First-principles data

r²SCAN+rVV10 run on Cr(110)/VC(110) finished: interfacial separation = 1.47 Å
r²SCAN+rVV10 run on Tl(0001)/SrMoO4(001) finished: interfacial separation = 2.80 Å